Calculated properties

α-cristobalite SiO₂(101) slab bearing 4.9 single silanols (≡Si-OH) per square nanometer of surface, band of the Si-O stretch of O bonded to Hf and Si (one mode per cell) at the reacting site before the step O-Hf(C5H5)(NMe2)(OH)* + H2O → O-Hf(C5H5)(OH)2* + HNMe2 (earlier: HfCp(NMe2)3 binds at O-H and loses NMe2 as HNMe2, then H2O replaces the grafted group's NMe2 with OH, releasing HNMe2), 1.6 nm² cell by r2SCAN+rVV10 => avg. bond length (stretching bonds) 1.600 Å, bond-projected interatomic force constant in Cartesian coordinates 28.5 eV/Å², share of the assigned vibration in the band 69 %